First-principles data

TiTaAl$_6$ (Cmmm, orthorhombic), Sc$_{Ti}$ center, 1 in every 4 substituted by DFT-PBEsol => D(E) averaged from about 0.4 eV below to about 0.4 eV above E$_F$ 0.326 states/eV per atom